Simulation summary

An iron substitutional on silicon in 3C-SiC (3C polytype, charge 0, spin 2, about C3v symmetry, nucleus: C with 3 Si at 1.86 to 1.89 Å and 1 Fe at 1.97 Å, 1.97 Å from the atom with the most spin, mean of 3 alike) was studied in PBEsol on HSE06 geometries (remark: may be spin-contaminated), where its isotropic ¹³C hyperfine coupling constant equals 0.75 MHz, its b(¹³C) (where A∥ = a + 2b) equals 2.95 MHz and its Voronoi spin population of the atom equals 0.145 electrons. Magnesium at a substitutional site neighboring oxygen at a substitutional site in diamond (C) (charge 0, spin 1, about Cs symmetry, nucleus: C with 4 C at 1.53 to 1.55 Å, 6.61 Å from the atom with the most spin) was studied in r²SCAN on HSE06 geometries (remark: the ground state is unsure; in a test radical the isotropic part was over 25% off the all-electron value), where its isotropic ¹³C hyperfine coupling constant equals 12.9 MHz and its b(¹³C) (where A∥ = a + 2b) equals 2.21 MHz.